DFT results

When ordered Hf0.5Zr0.5W2 (F-43m) is calculated with optB88-vdW, the density of states within about 0.2 eV of the Fermi level is 0.446 states/eV per atom. When SnAgGe (F-43m) (on the lattice of SnPtGe) is calculated with PET-OMAD-S (machine-learned potential), the lowest optical phonon at the zone centre (negative if imaginary) is 127.0 cm⁻¹.